Computed values

reaction [Fe(H2O)6]³⁺ + C2F3O2⁻ ⇌ [Fe(C2F3O2)(H2O)5]²⁺ + H2O in aqueous solution, ligand, in any protonation state: trifluoroacetate | ωB97M-V/SMD//B3LYP-D4 with 12 explicit outer waters (remark: this method missed its lab check; the method's mean absolute error on like measurements is 1.8 log units) | base-10 logarithm of the binding constant K at 25 °C: -0.1 | standard Gibbs free energy change for the reaction at 25 °C: 0.4 kJ mol⁻¹
Si-I, Pt(Si) center, q = +1, 1 unpaired spin | PBEsol (partly with r2SCAN force constants) + T-matrix (remark: not checked against measurements; leaves out scattering by the defect's spin or reorientation; rough, as its electronic state depends on the k-points) | resonant frequency of phonon–defect scattering: 1.7 THz
the reaction H2* → 2 H* on Hf/N-terminated HfN(100) | harmonic transition-state theory on RPBE//rev-vdW-DF2 (remark: the program warned about an electronic state) | log10 of the rate constant of the forward reaction in s⁻¹ at 200 °C: 6.5 | log10 of the rate constant of the forward reaction in s⁻¹ at 300 °C: 7.4 | log10 of the rate constant of the forward reaction in s⁻¹ at 400 °C: 8.0 | log10(k_rev/s⁻¹) at 300 °C, per site at unit coverages: 1.3 | log10 of the reactive sticking coefficient at 300 °C: -6.9
a single O adatom on W(110) | r2SCAN+rVV10 (remark: this method missed its lab check on barriers) | adatom migration barrier for hopping in the most favourable direction: 0.589 eV
LuI + I⁻ channel of DEA to gaseous LuI2 | CCSD(T)//ωB97X-D3(BJ) (remark: not checked against measurements) | thermochemical threshold Eth(0 K): 0.03 eV
bare monoclinic HfO2(-111), surface O atom (bonded to 2 Hf, and to Mo of the adsorbate; 0.2 Å above the adsorbate-free surface's top heavy atom) beside the adsorbed product of the step MoO2Cl2 → MoO2Cl* + Cl*, coverage 0.76 per nm² | r2SCAN on r2SCAN+rVV10 geometries (remark: the product may have lower forms) | ground-state Bader charge of O: -1.12 e | atoms-in-molecules (AIM) charge on O with the core vacancy present and its charge counted: -0.73 e
PtSi [Pnma, No. 62], isolated [100] wire in vacuum, 0.45 nm in diameter,, wire stoichiometry Pt3Si3, 6 atoms in the 1D unit cell, temperature 300 K, axial current flow | PBEsol on rescaled r2SCAN geometries (remark: not checked against measurements; partly reconstructed from the ideal cut; gapped, so only thermal carriers conduct and the value is very unsure) | conductance in the ballistic limit: 0.0010 G₀ | Sharvin conductance per unit cross section GSh/A: 0.0005 ×10¹⁵ S/m² | conductance per unit cross section relative to bulk in the ballistic limit: 0.0011 | bulk-normalized conductivity (CRTA, same τ as bulk): 0.0002
surface reaction Ir(CH2CHCH2)2* + O* ⟶ Ir(CH2CHCH2)(CH2CHCH)* + OH* on the Ir(111) slab | harmonic transition-state theory on rev-vdW-DF2 (remark: this method missed its lab check on barriers; the barrier may be far too high, as the path may not begin at the reactant's lowest pose) | log10(kf/s⁻¹) at 200 °C, per site at unit coverages: 0.1 | log10(kf/s⁻¹) at 300 °C, per site at unit coverages: 2.4 | log10(kf/s⁻¹) at 400 °C, per site at unit coverages: 4.1 | log10(k_rev/s⁻¹) at 300 °C, per site at unit coverages: 1.6
amorphous InGaZnO4 quenched at 270 K/ps, O atom (bonded to 2 In and 1 Zn at 1.93 to 2.13 Å), non-defective cell, melt-quench realization 6 | LAK on r2SCAN geometries (remark: such values missed their lab check; a learned potential made the glass) | NQCC C_Q for ¹⁷O: 3.45 MHz
a-InGaZnO (In:Ga:Zn = 3:1:2), Zn atom (bonded to 4 O; to 5 O without the defect; 2.66 Å from the defect) at an O vacancy holding one H (charge -1; as H on metal; the missing O was bonded to 2 In and 2 Zn; nearest metals In at 1.3 Å, In at 1.7 Å, In at 2.8 Å, Zn at 3.8 Å and Ga at 3.8 Å) | r2SCAN meta-GGA (remark: such values missed their lab check; a learned potential made the glass; metals trap two of the electrons, and in HSE06 such forms are almost never as stable as charge +1) | QCC C_Q for Zn-67: -14.5 MHz | quadrupole asymmetry parameter η: 0.26
gas-phase reaction RuCp2 → Ru(cyclo[CCHCHCHCH])Cp + H | r2SCAN+rVV10//PBE0-D3(BJ) (remark: not checked against measurements) | reaction enthalpy ΔrH at T = 298 K: 456.2 kJ mol⁻¹
one adsorbed ruthenium atom at a step with a triangular microfacet (B type) on the (0001) surface of cobalt | transition-state theory on RPBE (remark: the same calculation in r2SCAN+rVV10 missed its lab check on barriers) | interlayer mass-transport rate per path, hopping mechanism, downward, at 25 °C: 0.0043 s⁻¹ | interlayer mass-transport rate per path, hopping mechanism, downward, at 100 °C: 4.1 s⁻¹ | interlayer mass-transport rate per path, hopping mechanism, downward, at 250 °C: 10000 s⁻¹ | interlayer mass-transport rate per path, hopping mechanism, downward, at 400 °C: 780000 s⁻¹
argon–tin neutral-atom pair in isolation, for the lowest state found, signed by the polarity of the tin end | scalar-relativistic r2SCAN | dipole moment μ at an interatomic distance of 1.2 Å: -4.45 D | dipole moment μ at an interatomic distance of 1.3 Å: -4.86 D | dipole moment μ at an interatomic distance of 1.4 Å: -5.03 D | dipole moment μ at an interatomic distance of 1.5 Å: -5.02 D | dipole moment μ at an interatomic distance of 1.6 Å: -4.89 D | dipole moment μ at an interatomic distance of 1.8 Å: -4.37 D
a-InGaZnO (In:Ga:Zn = 2:1:2), O atom (bonded to 1 In and 3 Zn; 3.21 Å from the defect) at an O vacancy holding two H (charge 0; as two H on metals; the missing O was bonded to 1 In, 1 Ga and 2 Zn; nearest metals Zn at 2.0 Å, Zn at 2.0 Å, Ga at 2.5 Å, In at 2.8 Å and Zn at 3.1 Å) | HSE06 on r2SCAN geometries (remark: such values missed their lab check; a learned potential made the glass; includes a lasting rearrangement of the glass) | NQCC C_Q for ¹⁷O: -2.51 MHz
near-interfacial V_O defect with one N atom added, a-Al2O3 on a-InGaZnO4, 2.0 angstroms inside the Al2O3 (amorphous) from interface 1 | HISS (remark: one site in one model; a metastable level in HSE06; includes a wider rearrangement of the stack; the same calculation in HSE06 missed its lab check) | +1/0 CTL referenced to the VBM of amorphous InGaZnO4: 2.39 eV | 0/-1 CTL referenced to the VBM of amorphous InGaZnO4: 1.89 eV
the gas-phase dissociation RhF2(OH)⁺ → RhF2⁺ + OH | ωB97M-V//ωB97X-D3(BJ) (remark: not checked against measurements; a ground state's spin is unsure) | reaction energy for dissociation at 0 K: 1.93 eV
single interstitial Sn atom in a-AlN, mean over the most stable site of each cell | r2SCAN meta-GGA (remark: not checked against measurements; a learned potential made the glass; a charge between them is left out, as it didn't stay on the guest) | (4+/2+) defect level above the top of the valence band: 0.30 eV
pristine Cu(111), reaction C5H7O2* + NH3 → Hacac + NH2* at a full inhibitor layer of acetylacetone (enol) (bound by Hacac → C5H7O2* + ½ H2; 2.7 per nm²), 1.48 nm² supercell | r2SCAN+rVV10 (remark: other bonds change too) | qB(reacting N, TS) from Bader charge analysis: -1.22 e | qB(reacting H, TS) from Bader charge analysis: 0.62 e
gaseous YH2(NH2), name: amidodihydridoyttrium | ωB97M-V//ωB97X-D3(BJ) (remark: not checked against measurements) | vertical ionisation energy (VIE): 9.14 eV | first adiabatic ionization energy (cation relaxes to a rearranged structure): 6.93 eV | electron affinity at the fixed neutral geometry: 0.20 eV | AEA: 0.47 eV | anion VDE: 0.62 eV
trivalent silicon center bonded to one Si and two O atoms near the interface in SiO2-covered Si0.75Ge0.25(110) strained to match Si, 1.4 Å into the amorphous SiO2 from interface 1, total charge -1, reaction: Si-H + H in a bond of the channel → bare Si + H2 | r2SCAN meta-GGA (remark: one path at one site in one model; the bonds that change differ from those named; the products have a lower arrangement; only H's modes are counted; the same calculation in HSE06 missed its lab check) | zero-point energy correction to the forward activation energy, with hydrogen: -0.150 eV | zero-point energy of the transition state minus that of the reactant state, with deuterium: -0.106 eV | zero-point correction to the reverse barrier with hydrogen: -0.120 eV | ZPE(transition state) − ZPE(final state) for deuterium: -0.085 eV | zero-point energy contribution to ΔE of reaction, with hydrogen: -0.030 eV | ZPE correction to the reaction energy (D): -0.021 eV
CuNi2Ti [Pmmn, No. 59], (101) top surface, current along [010], single crystal, fully diffuse surfaces, setting with a < b | r2SCAN + a Boltzmann size-effect model (remark: not checked against measurements; its bulk resistivity comes from a calculation that missed its lab check) | thin-film resistivity at 295 K and 5 nm thickness: 24.0 μΩ·cm | thin-film resistivity at 295 K and 10 nm thickness: 18.2 μΩ·cm | thin-film resistivity at 295 K and 20 nm thickness: 15.2 μΩ·cm
MgCl2 (10-14), reaction Mg* + 2 Cl* + N2H4(g) → Mg vacancy + MgCl2(N2H4)(g) at a top Mg atom (originally bonded to 5 Cl), 1.56 nm² surface cell | RPBE//r2SCAN+rVV10 (remark: not checked against measurements) | ΔE_overall per atom removed: 0.92 eV
CH3-functionalized a-SiO2 with 4.1 Si-CH3 sites per nm², Zr atom (in a molecule with no bond to the surface; bonded to 3 N and 5 C) of intact adsorbed ZrCp(NMe2)3, 0.69 nm⁻² coverage | PBEsol ΔSCF on r2SCAN+rVV10 geometries (remark: its lab check passed, but had no case like this; one small patch, and a learned potential made the glass; its calibration, in a metal, may not carry over; less sure for a transition metal in a compound) | Zr 3d5/2 binding energy (referenced to the vacuum level of the adsorbate-free surface, calibrated to one measured line): 184.46 eV
Al-doped SrHfO3 perovskite with 1 Al on Hf sites and 1 interstitial hydrogen per 8 f.u., lowest-energy config. found, stress = 0, SG P1, pseudocubic a ≤ b ≤ c | DFT (PBEsol) (remark: not checked against measurements; includes local shifts around the defects) | site-averaged Hf polar displacement δa: 0.006 angstrom | site-averaged Hf polar displacement δb: 0.002 angstrom | average polar displacement of Hf along c: 0.005 angstrom